{"compound": "hexagonal WN(0001) deposited on rhombohedral InF3(01-12)", "method": "r²SCAN+rVV10", "remark": "this method failed a lab check: work of separation", "separation work [J m⁻²]": 2.39}
{"compound": "cubic TiRu(110) deposited on hexagonal AlN(11-20)", "method": "r²SCAN+rVV10", "remark": "this method failed a lab check: work of separation", "separation work [J m⁻²]": 2.83}
{"compound": "hexagonal Cd(0001) deposited on antifluorite K2Te(111)", "method": "r²SCAN+rVV10", "d_min (film–substrate) [Å]": 3.15, "interfacial dipole energy [eV]": 2.08}
{"compound": "orthorhombic TiSi(001) deposited on cubic SrS(100), fit 2", "method": "r²SCAN+rVV10 with HSE06 band edges", "remark": "this method failed a lab check: a barrier's change between two metals on one substrate", "electron barrier height [eV]": 0.964, "hole barrier height [eV]": 2.45}